- oxygen vacancy in amorphous In–Mg–O (In:Mg = 5:1): HISS (remark: a learned potential made the glass; not checked against measurements; leaves out sites that trap nothing; some of its traps are shallow in r2SCAN, and may ionise in a larger cell) standard deviation of the ε(+2/0) transition level across defect sites 0.44 eV, σ of ε(+2/0) over sites, after any downhill hop at each charge 0.38 eV, σ of the (+2/0) transition level over sites, same site for both charge states 0.35 eV